DFT results

The etch step (*Ge)2(*GeH)Si(OH) + H2O(g) → (*Ge)2Si(OH)2 + *GeH2 (H2O breaking the Si-Ge dimer bond) on Si0.5Ge0.5(100)-(2×1), with one H on each dimer atom (at the Si that starts bonded to O at 1.66, Ge at 2.39, Ge at 2.39 and Ge at 2.46 Å, whose 2.46 Å bond breaks, 1.22 nm² cell) was studied in HSE06-D3(BJ)//r2SCAN+rVV10 with a ωB97M-V cluster correction (remark: not checked against measurements; one random arrangement of the alloy), where its energy change on adsorption of the intact reactant (negative if bound) equals -0.42 eV and its reaction energy from separated reactants to product equals -1.04 eV. Within HSE06-D3(BJ)//r2SCAN+rVV10 with a ωB97M-V cluster correction, the etch step (*Si)(*SiF)2SiF + HF(g) → (*SiF)2SiF2 + *SiH (HF breaking the Si-Si back bond) on (110) surface of silicon with every outermost atom terminated by a single fluorine atom (1.25 nm² supercell) (remark: not checked against measurements) is found to have an energy change on adsorption of the intact reactant (negative if bound) of -0.17 eV and a reaction energy from separated reactants to product of -0.80 eV. The reaction O-SiH3* + H2O2 → O-SiH2(OOH)* + H2 (co-reactant's ligand exchange; following O-H* + SiH3(NiPr2) → O-SiH3* + HNiPr2; the grafted Si is bonded to one O of the surface) on α-cristobalite SiO2(101) with 4.9 single Si-OH groups per nm² (surface cell area 1.63 nm²) was studied in r2SCAN+rVV10 (remark: not checked against measurements), where its energy of adsorption before reaction, with negative values for bound states equals -0.73 eV, its E(separated products) − E(separated reactants) equals -1.07 eV, its energy of the separated products relative to the separated reactants, at the best site found equals -1.32 eV, its ΔE_rxn from the separated reactants to the adsorbed products, prior to desorption equals -1.15 eV and its desorption energy of the volatile product equals 0.09 eV. Within HSE06-D3(BJ)//r2SCAN+rVV10 with a ωB97M-V cluster correction, the etch step (*N)2(*NH)SiF + HF(g) → (*N)2SiF2···*NH2 (HF adding across the Si-N back bond (to *NH); biaxially strained by -4%) on β-Si3N4(0001) with 6.0 NH2 and 6.0 NH per nm² (1.38 nm² cell) (remark: not checked against measurements) is found to have an energy change on adsorption of the intact reactant (negative if bound) of -0.45 eV and a reaction energy from separated reactants to product of 0.34 eV. The reaction SiHCl3(g) → SiCl3* + H* (dissociative adsorption) at two neighbouring atoms of a step's edge (bare Si and bare Si) on H-covered 4H-SiC(000-1) with bilayer steps, apart from the reacting sites (surface cell area 2.62 nm²) was studied in ωB97M-V//r2SCAN+rVV10 (remark: not checked against measurements; a structure isn't fully relaxed; its electronic state is in doubt), where its energy of adsorption before reaction, with negative values for bound states equals -0.46 eV and its reaction energy relative to the separated reactants equals -3.54 eV. The ligand transfer O* + NbCl5 → O-NbCl4* + Cl*, which hands Cl to a top In atom (originally bonded to 5 O) on pristine bixbyite In2O3(111) surface (surface unit cell of 1.78 nm²) was studied in r2SCAN+rVV10 (remark: not checked against measurements), where its energy of adsorption before the reaction step (negative if bound) equals -2.88 eV. The etch step (*NH)2(*O)SiF + HF(g) → (*NH)(*O)SiF2 + *NH2 (HF breaking the Si-N back bond) on amorphous Si2N2O with NH2, OH and NH surface densities of 1.7, 3.4 and 3.4 nm⁻², respectively (Si center with initial d(Si–F) = 1.59 Å, d(Si–O) = 1.64 Å and d(Si–N) = 1.69, 1.71 Å, breaking the 1.71 Å bond, cell area 1.18 nm²) was studied in rev-vdW-DF2//r2SCAN+rVV10 (remark: not checked against measurements; one patch of a glass that a learned potential made; one site of one small amorphous model; the surface is metastable, as it has a lower form), where its energy change on adsorption of the intact reactant (negative if bound) equals -0.63 eV. The reaction NH3(g) + CH3* → NH2* + CH4(g) (exchange with a surface group; the molecule's H atom bonds to the surface group's C atom, and the rest of the molecule stays on the surface) at a surface In atom next to Ga on H/GaN(0001), with the reaction site excluded from the H coverage (fractional H surface coverage 0.75, Ga-H at a neighbouring site, slab supercell with 1.05 nm² surface area per side) was studied in r2SCAN+rVV10 (remark: not checked against measurements), where its energy of adsorption before reaction, with negative values for bound states equals -1.92 eV, its E(separated products) − E(separated reactants) equals -0.93 eV, its ΔE_rxn from the separated reactants to the adsorbed products, prior to desorption equals -1.26 eV and its desorption energy of the volatile product equals 0.34 eV. The reaction O-H* + HfBr4 → O-HfBr3* + HBr (first ligand exchange) on α-phase Al2O3(0001) surface after hydroxylation, with an areal density of bridging OH of 15.3 nm⁻² (surface cell area 1.37 nm²) was studied in rev-vdW-DF2//r2SCAN+rVV10 (remark: not checked against measurements), where its energy of adsorption before reaction, with negative values for bound states equals -2.41 eV, its E(separated products) − E(separated reactants) equals -1.42 eV, its energy of the separated products relative to the separated reactants, at the best site found equals -1.72 eV, its ΔE_rxn from the separated reactants to the adsorbed products, prior to desorption equals -1.87 eV and its desorption energy of the volatile product equals 0.45 eV. The etch step (*Ge)3GeH + H2(g) → (*Ge)2GeH2 + *GeH (H2 breaking the Ge-Ge back bond) on Ge(111), with one H on each top Ge atom (1.25 nm² cell) was studied in RPBE//r2SCAN+rVV10 (remark: not checked against measurements), where its energy change on adsorption of the intact reactant (negative if bound) equals 0.02 eV and its reaction energy from separated reactants to product equals 1.34 eV. The reaction AsH3(g) + CH3* → AsH2* + CH4(g) (exchange with a surface group; the molecule's H atom bonds to the surface group's C atom, and the rest of the molecule stays on the surface) at a surface Al atom on otherwise bare AlAs(110) (H adsorbed on a neighbouring As atom, 1.36 nm² slab cell) was studied in HSE06-D3(BJ)//r2SCAN+rVV10 (remark: not checked against measurements), where its energy of adsorption before reaction, with negative values for bound states equals -1.13 eV, its E(separated products) − E(separated reactants) equals -0.56 eV, its ΔE_rxn from the separated reactants to the adsorbed products, prior to desorption equals -0.89 eV and its desorption energy of the volatile product equals 0.33 eV. Within ωB97M-V//r2SCAN+rVV10, the ligand transfer O* + BF3 → O-BF2* + F*, which hands F to a top Hf atom (originally bonded to 6 O) on adsorbate-free m-HfO2(-111) (surface unit cell of 1.31 nm²) (remark: not checked against measurements) is found to have an energy of adsorption before the reaction step (negative if bound) of -2.62 eV and a reaction energy from the separated reactants to the product of -2.18 eV. Within HSE06-D3(BJ)//r2SCAN+rVV10, the reaction Ga(C2H5)3(g) → Ga(C2H5)2* + C2H5* (dissociative adsorption; Ga(C2H5)2 goes to the P atom and C2H5 to the In atom) at two top atoms that surface each other across a trough (bare In and bare P) on clean InP (110) (surface cell area 1.47 nm²) (remark: not checked against measurements) is found to have an energy of adsorption before reaction, with negative values for bound states of -1.73 eV and a reaction energy relative to the separated reactants of -1.58 eV. The reaction O-WF5* + H2O → O-WF4(OH)* + HF (co-reactant's ligand exchange; following O-H* + WF6 → O-WF5* + HF; the grafted W is bonded to one O and one OH of the surface) on amorphous InGaZnO4 with 6.9×10¹⁴ OH/cm² (surface cell area 1.16 nm²) was studied in rev-vdW-DF2//r2SCAN+rVV10 (remark: not checked against measurements; one patch of a glass that a learned potential made), where its energy of adsorption before reaction, with negative values for bound states equals -0.83 eV, its E(separated products) − E(separated reactants) equals -0.01 eV, its ΔE_rxn from the separated reactants to the adsorbed products, prior to desorption equals -0.40 eV and its desorption energy of the volatile product equals 0.38 eV. Within r2SCAN+rVV10, the reaction RuCp2 → Ru(C5H5)* + C5H5* (dissociative adsorption) on clean (111) surface of Cu (surface cell area 0.88 nm²) (remark: not checked against measurements) is found to have an energy of adsorption before reaction, with negative values for bound states of -0.81 eV, a reaction energy relative to the separated reactants of -0.06 eV and a product energy referenced to the separated reactants, at the energetically preferred site found of -0.65 eV. The reaction Si2H6(g) → Si2H5* + H* (dissociative adsorption; Si2H5 goes to the Ga atom and H to the Si atom) at the two atoms of one dimer (bare Si and bare Ga) on bare silicon (001) wafer surface, 2×1 reconstructed (surface cell area 2.36 nm²) was studied in HSE06-D3(BJ)//r2SCAN+rVV10 (remark: not checked against measurements; its electronic state is in doubt), where its energy of adsorption before reaction, with negative values for bound states equals -0.72 eV and its product energy referenced to the separated reactants, at the energetically preferred site found equals -2.07 eV. The ligand transfer F* + BBr3 → Br* + BFBr2, which hands Br to a top Ga atom (originally bonded to 3 F and 2 O) on fluorinated β-Ga2O3(010) with 11.6×10¹⁴ F/cm² (surface unit cell of 1.37 nm²) was studied in HSE06-D3(BJ)//r2SCAN+rVV10 (remark: not checked against measurements; the surface is metastable, as it has a lower form), where its energy of adsorption before the reaction step (negative if bound) equals -1.80 eV and its reaction energy with the surface in its lowest-energy configuration found, separated reactants to separated products equals -1.39 eV. Within RPBE//r2SCAN+rVV10, the reaction H2O(g) → OH* + H* (dissociative adsorption; OH goes to the Al rest atom and H to the Al adatom) at an adatom and the nearest rest atom (bare Al and bare Al) on clean AlN(0001)-2×2 with Al adatoms (1.00 nm² cell) (remark: not checked against measurements) is found to have an energy change on reactant adsorption (adsorbed minus separated) of -1.19 eV and a reaction energy relative to the separated reactants of -2.01 eV. Within ωB97M-V//r2SCAN+rVV10, the etch step *Ge + *OH + HF(g) → *Ge-F + H2O(g) (HF turning OH into H2O; once the site has reacted with 1 HF) on bare (110) surface of rutile GeO2 (surface unit cell of 1.07 nm²) (remark: not checked against measurements; sensitive to the slab's thickness) is found to have an energy of adsorption before the reaction step (negative if bound) of -0.60 eV, an energy of reaction between the separated reactants and the separated products of 1.54 eV, an E_rxn at the best site found, isolated reactants to isolated products of 0.30 eV and a ΔE_rxn (separated reactants → adsorbed products, before desorption) of -0.59 eV. Within HSE06-D3(BJ)//r2SCAN+rVV10, the reaction HfCl4 → HfCl3* + Cl* (dissociative adsorption) on bare hexagonal La2O3(0001) (surface cell area 1.20 nm²) (remark: not checked against measurements) is found to have an energy of adsorption before reaction, with negative values for bound states of -3.34 eV, a reaction energy relative to the separated reactants of -2.69 eV and a product energy referenced to the separated reactants, at the energetically preferred site found of -3.61 eV.